DFT results

* Ca3Cu4Al2 (space group C2/m), (010) surface, ending in Ca3Cu4Al2 over Ca3Cu4Al2: r2SCAN γ_surf 1.17 J/m²
* aluminum niobate (space group P2/c, No. 13), (011)-oriented surface, O-terminated, with Al beneath: r2SCAN γ_surf 1.24 J/m²
* olivine NaYGeO4, (110)-oriented surface, terminated by 2 O, with GeO2 beneath: r2SCAN γ_surf 1.49 J/m²
* shimazakiite-4O (calcium pyroborate), (001)-oriented surface, O-terminated, with Ca beneath: r2SCAN γ_surf 1.14 J/m²
* CaSi3 (space group I4/mmm, No. 139), (101)-oriented surface, terminated by a half layer of Si, with Ca beneath: r2SCAN γ_surf 0.79 J/m²
* Eu3Al2As4 (space group C2/c, No. 15), (10-1)-oriented surface, Al-terminated, with EuAs beneath: r2SCAN+rVV10 γ_surf 0.72 J/m²
* scandium(III) telluride (space group Immm, No. 71), (010)-oriented surface, Sc2Te3-terminated, with Sc2Te3 beneath: r2SCAN+rVV10 γ_surf 0.44 J/m²
* CuIn5S8 (space group F-43m, No. 216), (110)-oriented surface, terminated by a half layer of In2S4, with CuIn3S4 beneath: r2SCAN γ_surf 0.45 J/m²
* Sr2ZnBi2 (space group Ibam, No. 72), (010)-oriented surface, Sr-terminated, with Bi beneath: r2SCAN+rVV10 γ_surf 0.47 J/m²
* Nd3MnAlS7 (space group P63, No. 173), (10-10)-oriented surface, terminated by a half layer of Mn, with 2 S beneath: r2SCAN γ_surf 0.75 J/m²
* AgZnGaS3 (space group Cm), (010) surface, ending in AgZnGaS3 over AgZnGaS3: r2SCAN γ_surf 0.41 J/m²
* rubidium hexaiodoplatinate (space group Fm-3m, No. 225), (110)-oriented surface, terminated by 2 I, with Rb2PtI2 beneath: r2SCAN+rVV10 γ_surf 0.19 J/m²
* ScNb2O6 (space group P21/c, No. 14), (11-1)-oriented surface, terminated by 3 O, with Sc2Nb4O6 beneath: r2SCAN γ_surf 0.73 J/m²
* Pt4B (space group R-3m, No. 166), (10-11)-oriented surface, terminated by 2 Pt, with B beneath: r2SCAN γ_surf 1.77 J/m²
* Zr5Al3 (space group I4/mcm, No. 140), (101)-oriented surface, Zr-terminated, with Al beneath: r2SCAN γ_surf 1.79 J/m²
* NaCdVO4 (space group Cmcm), (110) surface, ending in half a plane of Cd over O: r2SCAN γ_surf 0.79 J/m²
* Ga7AlSb8 (space group F-43m, No. 216), (100)-oriented surface, terminated by a half layer of Ga, with 4 Sb beneath: r2SCAN+rVV10 γ_surf 0.87 J/m²
* ScMn2 (space group Cmcm, No. 63), (001)-oriented surface, terminated by a half layer of Mn, with Sc beneath: r2SCAN γ_surf 1.87 J/m²
* Rb2C2O4 (space group Pbam), (111) surface, ending in O over Rb: r2SCAN γ_surf 0.23 J/m²
* tin sesquisulfide (space group P21/m, No. 11), (10-1)-oriented surface, SnS-terminated, with S beneath: r2SCAN+rVV10 γ_surf 0.18 J/m²
* Ba(N3)Cl (space group P21/m, No. 11), (010)-oriented surface, Ba(N3)Cl-terminated, with Ba(N3)Cl beneath: r2SCAN γ_surf 0.37 J/m²
* SrVO2(PO4) (space group P21/c, No. 14), (100)-oriented surface, O-terminated, with O and VP beneath: r2SCAN γ_surf 0.64 J/m²
* cubic VFeSb, (110)-oriented surface, VFeSb-terminated, with VFeSb beneath: r2SCAN γ_surf 1.48 J/m²
* Y4C7 (space group P21/c, No. 14), (010)-oriented surface, Y-terminated, with Y and C beneath: r2SCAN γ_surf 1.89 J/m²